* WSn3S5Se3 in Cm, #8, neutral W antisite on the Se site (W_Se) (site 2 of 3), 24-site supercell, all Δμ = 0 relative to the elemental phases: PET-OMat-S (machine-learned potential) defect formation enthalpy ΔH_f 3.27 eV
* BeZn2Se2Te in P3m1, neutral Zn-on-Te antisite, 24-atom cell, from the pure elements: TM (remark: doubtful: it includes the strain energy of another functional's geometry) defect formation enthalpy ΔH_f 4.50 eV
* Mg7Au in Fm-3m, #225, neutral interstitial O atom (O_i), Au-rich case, periodic cell with 64 atoms: MACE-MPA-0 (machine-learned potential) defect formation enthalpy ΔH_f -4.75 eV
* Y3InO in P63/mmc, neutral O vacancy, 30-atom cell, from the pure elements: HSE06 (remark: doubtful: it includes the strain energy of another functional's geometry) defect formation enthalpy ΔH_f 6.08 eV
* wolframite-type FeVO4 in P2/c, neutral O interstitial, 24-atom cell, from the pure elements: PBEsol (remark: not the ground state; doubtful: it includes the strain energy of another functional's geometry) defect formation enthalpy ΔH_f 2.20 eV
* ordered Sn0.5Ge2Si0.5N4 in F-43m, #216, neutral N vacancy (V_N) (next to 3 Ge and 1 Si), 28-site supercell, all Δμ = 0 relative to the elemental phases: HSE06 (remark: doubtful: it includes the strain energy of another functional's geometry) defect formation enthalpy ΔH_f 3.61 eV
* Sc6As3SeS2 in C2/m, #12, neutral Sc vacancy (V_Sc) (next to 3 As and 3 S), 36-site supercell, all Δμ = 0 relative to the elemental phases: PBEsol defect formation enthalpy ΔH_f 2.69 eV
* Sn2Ge5Se3Te4 in P1, #1, neutral Sn vacancy (V_Sn) (next to 2 Se and 4 Te), 28-site supercell, all Δμ = 0 relative to the elemental phases: WC (remark: doubtful: it includes the strain energy of another functional's geometry) defect formation enthalpy ΔH_f 1.40 eV